Calculations on NbHfSe₂Te₂ (space group #10) with LDA yield a mean density of states in a window of roughly ±0.2 eV centred on EF of 0.561 states/eV per atom.
With PBE+D3(BJ), we obtain for hcp zinc metal (space group #194) a mean density of states in a window of roughly ±0.2 eV centred on EF of 0.182 states/eV per atom and a mean carrier speed at the Fermi energy of 14.54 10⁵ m/s.
Calculations on the TaMnSi₄(1 0 0) surface (space group #12) (t_film = 3.9 Å) with PBE yield a mean density of states in a window of roughly ±0.2 eV centred on EF of 0.749 states/eV per atom, a degree of spin polarisation around EF of 18.28 % and a maximum spin magnetic moment on a single atom of 1.504 μ_B.
Calculations on a sheet of TaSTe (space group R3m) (5 layers) with LDA yield a mean density of states in a window of roughly ±0.2 eV centred on EF of 0.728 states/eV per atom.